DFT results

| Compound | Symmetry | Case | expt. | Theory | Remark | Result |
|---|---|---|---|---|---|---|
| Ge2Mn2Y | I4/mmm | - | ordered moment 2.95 μB (for Mn) | GGA-PBEsol | - | density of states within about 0.4 eV of the Fermi energy 0.590 states/eV per atom; spin polarisation near the Fermi level -14.53 %; maximum spin magnetic moment on a single atom 2.013 μ_B |
| Co9Fe2Mn | P4/mmm | Ni replacing Fe (Ni(Fe)), 25% Ni doping | - | GGA-PBEsol | doubtful | density of states within about 0.4 eV of the Fermi energy 1.190 states/eV per atom; spin polarisation near the Fermi level -35.17 %; total magnetization of the cell 33.28 μ_B; maximum spin magnetic moment on a single atom 2.594 μ_B |
| B2 IrAl | Pm-3m | Bi substituting for Al, 1 in 16 | - | optB88-vdW | - | density of states within about 0.4 eV of the Fermi energy 0.508 states/eV per atom |
| Al3Ge2RuZr3 | P31m | - | - | GGA-PBEsol | - | density of states within about 0.4 eV of the Fermi energy 0.545 states/eV per atom |